First-principles data

- orthorhombic LaLuSe3 (Cmcm, no. 63): HSE06 computed electronic band gap 1.11 eV